Calculations on Ag5LiF6 (C2/m, no. 12) with r2SCAN yield an average volume per atom of 13.3 Å^3/atom.
With r2SCAN, we obtain for AgMg3 (P6_3/mmc, no. 194) an interband ε_2 at 0.5 eV of 41, an interband ε_2 at 0.75 eV of 18, an interband ε_2 at 1 eV of 28, an interband ε_2 at 1.25 eV of 44, an interband ε_2 at 1.5 eV of 44 and an interband ε_2 at 2 eV of 15.
With HSE06, we obtain for CaSrN4 (C2, no. 5) a calculated E_g (direct) of 0.99 eV.
With r2SCAN, we obtain for SnGaPt2 (Pnma, no. 62) a volume-normalized absorption cross section of a small nanosphere in water (400–700 nm) of 18 μm²/μm³ and a volume-normalized absorption cross section of a small nanosphere in water (700–1350 nm) of 7.0 μm²/μm³.
Calculations on Al2InSc2 (Cmmm, no. 65) with r2SCAN yield an abs(C_Q) for In of 213 MHz, a maximum indium nuclear quadrupole resonance (NQR) frequency of 34.6 MHz, an electric field gradient V_zz at Al of 1.38 ×10²¹ V/m², a η_Q(Al) of 0.68, an abs(C_Q) for Al of 4.88 MHz and a maximum aluminum nuclear quadrupole resonance (NQR) frequency of 1.36 MHz.
With r2SCAN, we obtain for AlPuO3 (Pm-3m) an average volume per atom of 10.5 Å^3/atom.
Calculations on Mo2GaInO8 (P-3m1, no. 164) with r²SCAN+U shifted to the HSE06 gap yield an ordinary refractive index at 589 nm of 2.08 and a refractive index n in the crystallographic c direction at λ = 589 nm of 2.09.
Calculations on Fe8TaZr3 (R3m, no. 160) with r2SCAN yield an average volume per atom of 14.5 Å^3/atom.
Calculations on Rb2InNpO6 (Fm-3m) with r²SCAN shifted to the HSE06 gap with spin–orbit coupling yield a static index of refraction (electronic only) of 2.11, an electronic dielectric constant of 4.47, a refractive index at a wavelength of 589 nm of 2.22, a direct optical absorption onset E_onset at 1 μm⁻¹ of 2.54 eV, a calculated absorption onset relative to the band gap of 0.10 eV and a direct optical absorption onset E_onset at 10 μm⁻¹ of 3.80 eV.
With r2SCAN, we obtain for BaSr3Ag4 (Im-3m) a mean Bader charge on barium atoms of 1.09 e, a mean Bader charge on strontium atoms of 1.30 e and a mean Bader charge on silver atoms of -1.25 e.
Calculations on V3Zn2O8 (R-3m, no. 166) with r²SCAN+U shifted to the HSE06 gap yield an ordinary refractive index at 589 nm of 2.66 and a refractive index n in the crystallographic c direction at λ = 589 nm of 2.18.
Calculations on V2SbO6 (P4_2nm, no. 102) with r²SCAN+U yield an electric field gradient V_zz at Sb of 5.58 ×10²¹ V/m², a η_Q(Sb) of 0.42, an abs(C_Q) for Sb of 73.3 MHz and a maximum antimony nuclear quadrupole resonance (NQR) frequency of 21.3 MHz.
With r2SCAN, we obtain for Ti6SnBi (Amm2) a per-atom electron population of the occupied Ti(3d) states of 3.0, a centre of gravity of the occupied Ti 3d states with respect to the Fermi energy of -1.32 eV, a per-atom electron population of the occupied Sn(5s) states of 1.4, a centre of gravity of the occupied Sn 5s states with respect to the Fermi energy of -8.40 eV, a per-atom electron population of the occupied Sn(5p) states of 3.3 and a centre of gravity of the occupied Sn 5p states with respect to the Fermi energy of -3.15 eV.
Calculations on UMnKS3 (Cmcm, no. 63) with r2SCAN yield an abs(C_Q) for Mn of 38.7 MHz and a maximum manganese nuclear quadrupole resonance (NQR) frequency of 11.6 MHz.
Calculations on ZnAu3Ni (Cmcm, no. 63) with r2SCAN yield a DOS at E_F of 0.43 per eV per atom.
Calculations on Ta4GeC2Sb (P-6m2, no. 187) with r2SCAN yield a nearest-neighbour Ta–C distance of 2.20 Å, a nearest-neighbour Ta–Ge distance of 2.70 Å and a nearest-neighbour Ta–Sb distance of 2.88 Å.
Calculations on FeCdTlCl5 (C2/c, no. 15) with r²SCAN+U+rVV10 yield an asymptotic Curie temperature of -2.1 K.
With r2SCAN, we obtain for Ag4CaBa3 (P4/mmm, no. 123) a lightness in the CIE L*a*b* color space of 70, a redness (a*) of -4, a CIELAB b* of -8 and a C*_ab of 9.
With r2SCAN, we obtain for cubic InSc3 a mean Bader basin volume V_Bader of Sc of 16.6 Å³ and a mean Bader basin volume V_Bader of In of 40.4 Å³.
With r²SCAN+U+rVV10, we obtain for Rb3VCl7 (P4/mbm) an E_form of -1.83 eV atom⁻¹.
Calculations on CuYSbO (P4/nmm, no. 129) with r2SCAN yield an incompressibility of 82 GPa.
With r²SCAN+U, we obtain for WIn3O7 (P1, no. 1) an electron DOS mass m_de of 0.42 m_e, a 300 K effective density of conduction-band states N_C of 6.9e+18 cm^-3, an energy separation to the next conduction band of the same spin of 1.30 eV, an effective mass of a hole (m*_h) of 17 m_e, a density-of-states mass m_d* for holes of 12 m_e and a 300 K effective density of valence-band states N_V of 1.1e+21 cm^-3.
Calculations on V2NiPd (P4/mmm) with r2SCAN yield a spectral reflectance R(λ) at 450 nm of 60 %, a spectral reflectance R(λ) at 550 nm of 57 %, a spectral reflectance R(λ) at 633 nm of 58 % and a spectral reflectance R(λ) at 650 nm of 59 %.
With r2SCAN, we obtain for SnGaMg (P-1, no. 2) a width of the hyperbolic region of 0.00 eV and an average interband contribution to Im(ε) in the 800–2500 nm range of 62.